DFT results

Within r2SCAN+rVV10, Se_As^0 in LiAsSe2 in C2/m (32-atom cell, from the pure elements) is found to have a formation energy of 0.8 eV.
Within MACE-MPA-0+D3(BJ) (machine-learned potential), V_Ti^0 in Cu2CdTiS4 in I-42m (32-atom cell, from the pure elements) is found to have a formation energy of 5.6 eV.